Calculated properties

Compound; System; Functional; Remark; Result
SiMe3F adsorbed on bare RuAl(110); coverage 1.00 per nm², intact; r2SCAN+rVV10; at best metastable, as a reacted form is lower in r2SCAN+rVV10; "net Bader charge on the adsorbate -0.04 e; work function change on adsorption -0.97 eV"
CH2CNC adsorbed on Ni(111); -; rev-vdW-DF2; -; "net Bader charge on the adsorbate -0.76 e; work function change on adsorption (one adsorbate per 0.85 nm²) -0.14 eV; highest harmonic wavenumber of the adsorbate 3065 cm-1"